## ScPt4Ag4 (space group I4/mmm)
DFT (PBE) results
mean atomic volume: 16.8 A^3/atom